formula  symmetry  method  result
Sr3In  P63/m  PBEsol  formation energy -0.26 eV per atom
tetragonal Zn$_{4}$TeSe$_{3}$  I$\bar{4}$2m, no. 121  r2SCAN+rVV10  V/N 23.8 Å³/atom